Computed values

Compound; Space group; Case; Theory; Remark; Result
CrAl₂N₃; #12; -; DFT (PBEsol); -; energy of formation -1.1 eV per atom
PdFr₂H₆; #225; at 3 GPa; DFT (PBEsol); without LO-TO splitting; top optical phonon 1974 cm⁻¹
InN; F-43m; -4.5% biaxial strain in the (110) plane; DFT (PBEsol); -; lowest optical phonon at the zone centre (negative if imaginary) 473.2 cm⁻¹
AlSc₄N₅; #87; -; HSE06 hybrid DFT; doubtful: it includes the strain energy of another functional's geometry; energy of formation -1.9 eV per atom